Computed values

Within r2SCAN+rVV10, Mn_3 on clean InP(110) (most stable three-dimensional or standing geometry) (remark: an atom lies within the surface) is found to have a minimum Mn-Mn interatomic distance in the cluster of 2.87 Å, a shortest distance to a surface P atom of 2.37 Å, a Bader net charge on the supported cluster (positive = electron-deficient) of 2.53 e, a Hirshfeld-partitioned net spin moment on the supported cluster of 4.0 μ_B and an E_adh (vs. isolated cluster at its as-adsorbed geometry, positive if bound) of 6.97 eV.

Within r2SCAN+rVV10, a 6-atom manganese cluster supported on monolayer HfS2 in the 1T phase (most stable three-dimensional or standing geometry) is found to have a minimum Mn-Mn interatomic distance in the cluster of 2.54 Å, a shortest distance to a surface S atom of 2.26 Å, a Bader net charge on the supported cluster (positive = electron-deficient) of 2.97 e, a Hirshfeld-partitioned net spin moment on the supported cluster of 0.1 μ_B and an E_adh (vs. isolated cluster at its as-adsorbed geometry, positive if bound) of 7.15 eV.

Within r2SCAN+rVV10, manganese cluster (n = 2) on a monolayer MoSe2 support (most stable flat-lying geometry) is found to have a minimum Mn-Mn interatomic distance in the cluster of 2.90 Å, a shortest distance to a surface Se atom of 2.60 Å, a Bader net charge on the supported cluster (positive = electron-deficient) of 1.06 e, a Hirshfeld-partitioned net spin moment on the supported cluster of 9.8 μ_B and an E_adh (vs. isolated cluster at its as-adsorbed geometry, positive if bound) of 1.94 eV.